Within DFT-PBE, W3BC4 (R3m, rhombohedral) is found to have a total magnetic moment per atom of 0.0 Bohr magnetons per atom.
Cd3SbSe4I (P6_3mc, hexagonal) was studied in r2SCAN+D4, where its total magnetic moment per atom equals 0.0 Bohr magnetons per atom.
Mn3Fe3SiP2 (P-62m, hexagonal) was studied in DFT-PBE, where its total magnetic moment per atom equals 1.4 Bohr magnetons per atom.
Nb2Ir2GaGe (P-4m2, tetragonal) was studied in DFT-PBE, where its total magnetic moment per atom equals 0.0 Bohr magnetons per atom.